First-principles data

Ir(hfac)* to Ir(CF3C(O)CC(CF3)O)* + H* on iridium(100) (hfac: hexafluoroacetylacetonate) was studied in harmonic transition-state theory on optB88-vdW//rev-vdW-DF2 (remark: the same calculation in rev-vdW-DF2 missed its lab check on barriers), where its base-10 logarithm of the forward reaction rate constant in s⁻¹ at 200 °C equals 5.6, its base-10 logarithm of the forward reaction rate constant in s⁻¹ at 300 °C equals 7.1, its base-10 logarithm of the forward reaction rate constant in s⁻¹ at 400 °C equals 8.1 and its log10 kb (s⁻¹ per site, unit coverages) at 300 °C equals 2.6.
Rh(CH2CHCH2)(CO)2* + O* -> Rh(CO)2* + CH2CH(CH2)O* on Rh (100) was studied in harmonic transition-state theory on rev-vdW-DF2 (remark: this method missed its lab check on barriers; the saddle is only one stage's, and another may be higher; a much lower path may exist; DFT didn't follow the whole path), where its log10 k_fwd (s⁻¹ per site, unit coverages) at 200 °C equals -0.9, its log10 k_fwd (s⁻¹ per site, unit coverages) at 300 °C equals 1.5, its log10 k_fwd (s⁻¹ per site, unit coverages) at 400 °C equals 3.1 and its log10 kb (s⁻¹ per site, unit coverages) at 300 °C equals 4.9.